Ag22Cu8MoSe4Ta8Te36Ti (P-4)
functional: r2SCAN+rVV10
bulk modulus: 26 GPa

NaTa(BO3)2 (R-3)
functional: r2SCAN+rVV10
bulk modulus: 74 GPa

pyrochlore Mn2O7Y2
functional: DFT (r2SCAN)
bulk modulus: 211 GPa

As8HfMg2Sc4Ta (Cmmm)
functional: DFT (r2SCAN)
bulk modulus: 95 GPa

hafnium telluride Hf2Te13 (C2/m)
functional: r2SCAN+D4
bulk modulus: 20 GPa

molybdenum arsenide Mo13As2 (I4/mmm)
functional: DFT (r2SCAN)
bulk modulus: 170 GPa

mercury cadmium telluride Hg4CdTe5 (I-4)
functional: r2SCAN+rVV10
bulk modulus: 43 GPa

KZr2OTe2 (P4/mmm)
functional: r2SCAN+rVV10
bulk modulus: 51 GPa

scandium vanadium carbide Sc6V24C25 (C2/m)
functional: DFT (r2SCAN)
bulk modulus: 218 GPa

Co2MoO7Te (R3)
functional: r2SCAN+U+rVV10
bulk modulus: 42 GPa

yttrium bismuth scandium sulfide Y2BiScS6 (Ibca)
functional: DFT (r2SCAN)
bulk modulus: 66 GPa

barium hafnium arsenide BaHfAs2 (R-3m)
functional: DFT (r2SCAN)
bulk modulus: 70 GPa